SiC (P3m1) was studied in Vashishta (force field), where its min. optical phonon freq. at Γ (imag. as negative) equals 152.2 cm^-1.
orthorhombic Rb3KCl4F4 (#38) was studied in MACE-MPA-0 (machine-learned potential), where its min. optical phonon freq. at Γ (imag. as negative) equals 51.94 cm^-1.
Within MACE-MPA-0 (machine-learned potential), tetragonal NiPd2Sc3 (#123) (uniaxially strained by -3% along [110]) is found to have a min. optical phonon freq. at Γ (imag. as negative) of 70.30 cm^-1.
Within B3LYP, PbGaAlO4 (P4/nbm) is found to have a min. optical phonon freq. at Γ (imag. as negative) of -87.95 cm^-1.
Ba2YO4 (I4/mmm) was studied in SevenNet-0 (machine-learned potential), where its min. optical phonon freq. at Γ (imag. as negative) equals 47.34 cm^-1.
B1 gallium(III) nitride (+3% biaxial strain parallel to (110)) was studied in PET-OMat-S (machine-learned potential), where its min. optical phonon freq. at Γ (imag. as negative) equals -93.70 cm^-1.
Within rVV10, monoclinic tin tetrahydride (SnH4) (#15) (at a pressure of 3 GPa) is found to have a min. optical phonon freq. at Γ (imag. as negative) of 45.18 cm^-1.
Within PET-OMAD-S (machine-learned potential), Na3In3SeS5 (P31m) (at 1 GPa) is found to have a min. optical phonon freq. at Γ (imag. as negative) of 81.04 cm^-1.
Within GGA-PBEsol, rhombohedral AlIn2ScN4 (#160) is found to have a min. optical phonon freq. at Γ (imag. as negative) of 103.2 cm^-1.
Within GGA-PBEsol, GaAl3BAs5 (R3m) (-2.25% biaxial strain in the (0001) plane) is found to have a min. optical phonon freq. at Γ (imag. as negative) of 46.25 cm^-1.
Within HSE, Sr4CdS5 (I4/mmm) is found to have a min. optical phonon freq. at Γ (imag. as negative) of -93.72 cm^-1.
Within HSE, cubic RhPt3 (#221) (at a pressure of 4 GPa) is found to have a min. optical phonon freq. at Γ (imag. as negative) of 138.1 cm^-1.
Within r2SCAN+rVV10, rhombohedral GeCrTe3 (#148) is found to have a min. optical phonon freq. at Γ (imag. as negative) of 69.42 cm^-1.
Within r2SCAN+D3(BJ), trigonal AlPGeS (#156) (at the lattice parameters of AlPSiS) is found to have a min. optical phonon freq. at Γ (imag. as negative) of 83.64 cm^-1.
Experimentally, AlP (cubic, F-43m) has a thermal conductivity of 92 W/(m K). Experimentally, AlP (sphalerite, F-43m) has a thermal conductivity of 92 W/(m K) (300 K). Experimentally, AlP (zincblende, F-43m) has a thermal conductivity of 0.9 W/(cm K). Within r²SCAN, AlP (P42/mnm) is found to have a min. optical phonon freq. at Γ (imag. as negative) of 53.45 cm^-1, an average lattice thermal conductivity at room temperature of 53.66 W/m-K, a 300 K lattice thermal conductivity (LTC) transverse to the c axis of 45.71 W/m-K, a c-axis phonon thermal conductivity κ_ph at room temperature of 69.56 W/m-K and a directionally averaged lattice thermal conductivity at room temperature without isotope scattering of 53.66 W/m-K.
Within Hartree-Fock, tetragonal GaZn2AgSe4 (#121) (uniaxially strained by +1.2% along [110]) is found to have a min. optical phonon freq. at Γ (imag. as negative) of 56.72 cm^-1.
monoclinic Be2Ge2P3Sb (#5) was studied in PET-OMat-S (machine-learned potential), where its min. optical phonon freq. at Γ (imag. as negative) equals 111.0 cm^-1.
Within GGA-PBEsol, orthorhombic Ga2Co3Ge (#65) is found to have a min. optical phonon freq. at Γ (imag. as negative) of 97.01 cm^-1.
tetragonal Bi2OS2 (#129) (-1.5% biaxial strain parallel to (110)) was studied in r2SCAN+D3(BJ), where its min. optical phonon freq. at Γ (imag. as negative) equals 25.72 cm^-1.
cubic NiWTi2 (#225) was studied in PET-OMat-S (machine-learned potential), where its min. optical phonon freq. at Γ (imag. as negative) equals 183.5 cm^-1.
Within r²SCAN, orthorhombic SnAlMn (#62) is found to have a min. optical phonon freq. at Γ (imag. as negative) of 101.2 cm^-1.
Within LDA, hcp Ag (P63/mmc) (-2% biaxial strain in the (11-20) plane) is found to have a min. optical phonon freq. at Γ (imag. as negative) of 72.28 cm^-1.
Within GGA-PBEsol, tetragonal Cs2Sr2PBi (#99) is found to have a min. optical phonon freq. at Γ (imag. as negative) of 24.22 cm^-1.
Within GGA-PBEsol, trigonal Zn2CdTe3 (#156) (at a pressure of 1.5 GPa) is found to have a min. optical phonon freq. at Γ (imag. as negative) of 28.05 cm^-1.